Computed values

We ran DFT-r2SCAN on the (100) surface plane of O'3-NaNiO$_{2}$ [C2/m] (t$_{film}$ = 7.5 Å) and found that its magnetic moment per atom is 0.25 Bohr magnetons per atom.
When the (100) surface plane of SrBiO$_{2}$Cl [Cmcm] (t$_{film}$ = 5.7 Å) is calculated with DFT-r2SCAN, the conduction band minimum below the vacuum level is 3.51 eV.
When a neutral N vacancy (VN) (site 1 of 3) in scandium indium nitride (Sc$_{4}$InN$_{5}$) [R$\bar{3}$m] (30-atom simulation cell, with respect to the elemental phases) is calculated with MACE-MPA-0 (machine-learned potential), the energy of formation is 3.64 eV.
We ran AM05 on a (10-10) film of PdCrSb2 (about 7 Å thick, with P for the outermost Sb) and found that its magnetic moment per atom is 0.66 Bohr magnetons per atom.